Computed values

crystal & space group & method & shear modulus μ [GPa] & modulus of elasticity in tension [GPa] \\
\hline
Th3Ga2P2 & R-3m & r²SCAN & 64 & 160 \\
Ti$_2$Co$_3$RhIn$_2$ & Pn$\bar{3}$m, no. 224 & PBEsol & 70 & 185 \\
La$_2$CuFeO$_6$ & Pmn2$_1$, no. 31 & r2SCAN+U & 80 & 206 \\
Cd$_3$IrO$_6$ & R3, no. 146 & r²SCAN & 42 & 114 \\
MnFeRu2 & Pmm2 & r²SCAN & 96 & 249 \\
LiFe$_3$PdAl$_5$ & R3m, no. 160 & PBEsol & 79 & 201 \\
Fe$_2$Si$_4$O$_{11}$ & P$\bar{1}$, no. 2 & r2SCAN+U+rVV10 & 33 & 84 \\
Cs2PbZnO4 & I-4 & r²SCAN & 18 & 49 \\
TiMoCo$_2$Ge$_2$ & Pmn2$_1$, no. 31 & r2SCAN+rVV10 & 94 & 243 \\
YPdPt$_6$Al$_4$ & I4/mmm, no. 139 & r²SCAN & 44 & 122 \\
W$_5$MnIr$_6$ & Pmm2, no. 25 & r²SCAN & 171 & 436 \\
Ru3WO8 & Immm & r²SCAN & 94.5 & 253 \\
Mg$_3$MnO$_4$ & Pm$\bar{3}$m, no. 221 & r2SCAN+U & 110 & 268 \\
Ga$_2$TiS$_4$ & P$\bar{3}$m1, no. 164 & r2SCAN+rVV10 & 23 & 58 \\
FeRhO3 & Pna21 & r2SCAN+U & 92 & 245 \\
SrV$_3$Sb$_4$ & Fmmm, no. 69 & PBEsol & 49 & 120 \\
LiBaNbTe$_4$ & I$\bar{4}$, no. 82 & r2SCAN+rVV10 & 9 & 24 \\
Ca$_2$Ni$_6$AlO$_{14}$ & P2$_1$/m, no. 11 & r²SCAN & 49 & 128 \\
Be$_4$BP & Pnma, no. 62 & r²SCAN & 105 & 244 \\
Cd(OH)Cl & P3m1 & r2SCAN+rVV10 & 18 & 47 \\
Li$_2$GeIrO$_6$ & P2/c, no. 13 & r²SCAN & 63 & 162 \\
BaYCuFeO$_5$ & P4mm, no. 99 & r2SCAN+U & 65 & 166 \\
BaMn$_2$Sb$_2$ & I4/mmm, no. 139 & r²SCAN & 21 & 53 \\
TiMnOsAl & F-43m & r2SCAN+rVV10 & 57 & 153 \\
Hf$_2$MnCo & Fm$\bar{3}$m, no. 225 & r²SCAN & 87 & 221 \\
ZrSnS$_3$ & Pnma, no. 62 & r2SCAN+rVV10 & 21 & 51 \\
V$_3$CrFe$_2$ & P$\bar{3}$m1, no. 164 & r²SCAN & 88 & 207 \\
BaAgSb & I4$_1$md, no. 109 & r2SCAN+rVV10 & 26 & 65 \\
MgCO3·5H2O & P-1 & r2SCAN+rVV10 & 16 & 40 \\
CaCd$_2$Cl$_6$ & P$\bar{3}$1m, no. 162 & r²SCAN & 14 & 39 \\
Fe$_2$OCl$_4$ & Cmc2$_1$, no. 36 & r2SCAN+U+rVV10 & 11 & 28 \\
CoFe$_3$N$_4$ & P$\bar{4}$3m, no. 215 & r²SCAN & 55 & 149 \\